Simulation summary

We ran PBEsol+D3(BJ) on the (100) surface of Mg2Zn3S4Se (space group I-4m2) (3.9 Å film) and found that its ionization energy is 6.1 eV. When the point defect Ge_Ni[0] in Ti₂PtNiGe₂ (space group P4̄m2, No. 115) (24-atom supercell) is calculated with hybrid DFT (HSE06) (remark: doubtful: the moment doesn't fit the electron count, so bands are partly filled on this k-mesh), the theoretical gap between the highest occupied and lowest unoccupied levels is 0.000 eV, the total magnetic moment per cell is 2.75 μB and the maximum local spin moment is 0.537 μB. When the point defect Ba_Rb in RbKCa₂Sb₂ (space group P4mm, No. 99) (1 out of 4) is calculated with DFT (LDA) (remark: doubtful: the moment doesn't fit the electron count, so bands are partly filled on this k-mesh), the total magnetic moment per cell is 0.609 μB and the maximum local spin moment is 0.050 μB. We ran r2SCAN+SOC on the point defect Ag_Ga[0] (4-fold site) in Sr₂Au₄AgGa₃ (space group C222, No. 21) (30-atom supercell) and found that its density of electronic states g(E) within roughly 0.4 eV on either side of the Fermi level is 0.382 states/eV per atom. We ran hybrid DFT (HSE06) on AgAlSiTe₃Se (space group P1, No. 1) and found that its bulk modulus B0 is 29 GPa. We ran OFR2 on the point defect V_S[0] (site 3 of 3) in HgZn₃S₃Te (space group R3m, No. 160) (32-atom supercell) and found that its total magnetic moment per cell is 0.000 μB and its maximum local spin moment is 0.001 μB. We ran DFT (r2SCAN) on Rh8Sn (space group I4/mmm) and found that its mean atomic volume is 14 Å³ per atom. We ran r2SCAN+rVV10 on a freestanding sheet of TlI-type TlBr (2-layer-thick film) and found that its mean nearest-neighbour (NN) spacing is 3.087 Å, its thickness between the outermost atoms is 9.639 Å and its mean interlayer d-spacing is 6.167 Å.